[ωB97M-V/SMD//B3LYP-D4] first transition state in the aqueous cleavage of the Si-C bond of Si(CH2SiH3)(OH)2-CH2SiH3 (a cluster model of SiC or SiCO) by F⁻, 3 further explicit waters, etchant at 1 mol/L, associative path; at this point: Si-F forms: Si–C(leaving group) Wiberg bond index = 0.77, IAO charge on the central Si atom = 1.69 e, IAO charge on the leaving C = -1.10 e, Wiberg bond index (WBI) for the incipient Si–F bond = 0.22
[LDA] wz-AlN with a cation-site Sc concentration of 16.7%, (0001) film, in-plane biaxial strain 0%, a single quasi-random Al40Sc8N48 configuration (remark: the same calculation in r2SCAN+rVV10 missed its lab check): thickness-mode electromechanical coupling coefficient kt² = 14.9 %
[ωB97M-V//ωB97X-D3(BJ)] gaseous InMe(OMe), name: methoxo(methyl)indium: In 5s component of the MO emptied upon vertical ionization = 32 %, In 5p component of the MO emptied upon vertical ionization = 26 %, C 2p component of the MO emptied upon vertical ionization = 18 %, O 2p component of the MO emptied upon vertical ionization = 12 %, proportion of the orbital vacated on vertical ionisation lying outside the occupied shells of the free atoms = 7 %, r_rms of the orbital vacated on vertical ionisation = 2.0 Å
[r²SCAN on r²SCAN+rVV10 geometries] amorphous SiO2 with 4.1 OH per nm², B atom (in BCl2; bonded to 2 Cl, and to O of the surface) of the adsorbed product of the step O-H* + BCl3 → O-BCl2* + HCl, coverage 0.69 per nm² (remark: one small patch, and a learned potential made the glass; the surface is metastable, as it has a lower form; the product may have lower forms): ground-state Bader charge of B = 2.18 e, Bader charge of B with the core hole (hole charge included) = 1.21 e, Bader electrons gained by the adsorbate upon core-hole creation (overestimates the charge transfer) = 0.46
[r²SCAN] one N atom replacing one O atom in a-InGaZnO4 at a reduced density of 5.24 g/cm³, charge +1, as N bonded to an O, with O bonded to In at 2.28 Å, In at 2.29 Å, Zn at 2.36 Å, In at 2.61 Å, and N bonded to Ga at 1.91 Å, Zn at 1.94 Å, In at 2.21 Å (remark: a learned potential made the glass): O–N distance = 1.528 Å, highest defect-mode frequency in the harmonic, fixed-host approximation = 787 cm-1, Bader charge on that O atom = -0.89 e, Bader charge on that N atom = -0.94 e
[harmonic transition-state theory on rev-vdW-DF2] SiH2OH* → SiHOH* + H* on Ru(0001) (remark: this method missed its lab check on barriers; a bond is so stretched that an adsorbate may be little more than its pieces): log10 of the forward rate coefficient in s⁻¹ at 200 °C = 13.0, log10 of the forward rate coefficient in s⁻¹ at 300 °C = 13.0, log10 of the forward rate coefficient in s⁻¹ at 400 °C = 13.0, log10 of the reverse rate coefficient in s⁻¹ per surface site at 300 °C, for unit coverages of the reacting species = 10.0
[HSE06 at r²SCAN's lattice] β-Si3N4 (space group P63/m), Ti_Si-H_i pair, charge -2, Cs symmetry, local vibrational mode: the 3rd highest of 7: ω_harm (84-site cell, 1 k-point) = 1441 cm-1
[transition-state theory on rev-vdW-DF2//r²SCAN+rVV10] clean W(110) surface, reaction HfCp2Me2 → Hf(C5H5)2Me* + Me* (HfCp2Me2 = bis(cyclopentadienyl)dimethylhafnium) at a full inhibitor layer of (dimethylamino)trimethylsilane (bound by SiMe3(NMe2) → SiC5H14N* + ½ H2; 2.0 per nm²), less one molecule per cell,, surface cell area 1.48 nm², p = 10 Pa (remark: not checked against measurements; with estimated vibrations): log10(r_fwd / s⁻¹) per site at 250 °C, reverse reaction neglected = 4.1
[r²SCAN+rVV10] freestanding (110)-oriented tetragonal HfO2 (P42/nmc) thin film with a thickness of 8 cation layers, indexed using lattice constants 3.6 × 3.6 × 5.2 Å, uncoated, variable-cell relaxation in plane, as-cut area basis (remark: not checked against measurements): cation interlayer distance d_1,2, counted from the surface and averaged over the two sides of the slab = 2.625 Å, cation interlayer distance d_2,3, counted from the surface and averaged over the two sides of the slab = 2.570 Å, cation interlayer distance d_3,4, counted from the surface and averaged over the two sides of the slab = 2.550 Å, cation interlayer distance d_4,5, counted from the surface and averaged over the two sides of the slab = 2.541 Å
[ωB97X-D3(BJ)] gaseous WF6(NMe3), name: hexafluoro(trimethylamine)tungsten: zero-point energy EZP = 3.852 eV
[PBEsol ΔSCF on HSE06 geometries] HfO2/SiO2/Si(001), Si atom (bonded to 4 O at 1.60 to 1.64 Å; 2.9 Å into the amorphous SiO2 from the Si/SiO2 interface at the channel's upper face) in a stack (remark: atoms' shifts narrowly missed their lab check; one small model of the interface; the frozen core made Si's shifts 12% too large in test molecules; includes this model's interface dipole): Si 2p core-electron binding energy shift (ΔCEBE), with the average inside the silicon set to zero = 3.68 eV, initial-state contribution to the Si 2p core-level shift relative to the mean line inside the Si = 1.69 eV, screening contribution to the Si 2p binding energy shift relative to the average in the interior of the Si layer = 1.99 eV
[optB88-vdW//r²SCAN+rVV10] bare Cu(111), bis(ethylcyclopentadienyl)ruthenium adsorbed on a full inhibitor layer of hexafluoroacetylacetone (enol) (bound by Hhfac → C5HO2F6* + ½ H2; 2.7 per nm²), less one molecule per cell,, 1.48 nm² cell (remark: not checked against measurements; the inhibitors move aside, over an unknown barrier): molecular ΔE_ads (negative for binding) = -1.51 eV
[LDA] Pca2₁ ZrO2 with 6.25% Sc on cation sites, compensated by vacancies on 1.56% of O sites, epitaxial constraint: polar phase (001), biaxial strain -2%, orientation of lowest energy for this phase, 1 SQS, Zr30Sc2O63 (remark: not checked against measurements): film energy relative to the polar orthorhombic phase (Pca2_1) film = -25.9 meV per formula unit
[RPBE ΔSCF on r²SCAN+rVV10 geometries] gaseous tin tetrabromide (SnBr4), Sn atom (bonded to 4 Br), isolated gas-phase molecule (remark: its calibration, in a metal, may not carry over): binding energy Eb of the tin 3d5/2 level with respect to the vacuum level on a scale anchored to one measured peak = 494.17 eV
[optB88-vdW//rev-vdW-DF2] oxygen transfer to the surface (CO2* → CO* + O*) on tetragonal MoSi2(112) with Si termination and an initial O adatom density of 7.3 nm⁻², surface cell area 1.24 nm² (remark: the same calculation in rev-vdW-DF2 missed its lab check on clean surfaces' barriers; the layer has a lower arrangement that the search missed; the surface itself rearranges; counts from the reactant's rearranged layer; the top may be too high, as its layer is in a higher form than the reactant's; may include a further rebuilding of the surface; any barrier to entering the layer is left out; only an estimate, as no saddle converged): apparent activation energy relative to the gas-phase reactant = -0.93 eV
[PBEsol on r²SCAN geometries] Nb4N3 (space group I4/mmm), Cu on N's site, the lowest of the inequivalent sites (remark: not checked against measurements): defect formation energy of dissolved Cu, chemical potentials set by bulk Cu and N2 = 5.92 eV